Calculated properties

- Si(100)-(2×1):H,NH2 with one of each on every dimer and all NH2 along the same edge of the row, surface Si atom (bonded to N and 2 Si, and to F of the adsorbate; 1.6 Å below the adsorbate-free surface's top heavy atom) beside reacted XeF2 (split into Xe (with no bond to the surface) and 2 × F (on Si)), areal coverage of 0.85 per square nanometer: PBEsol ΔSCF on r2SCAN+rVV10 geometries (remark: its lab check passed, but had no case like this; other products may be lower) core-level Si 2p3/2 binding energy (from the vacuum level of the adsorbate-free surface, calibrated to one measured line) 104.82 eV, core-level Si 2p3/2 binding-energy shift (relative to the substrate's own line) 1.43 eV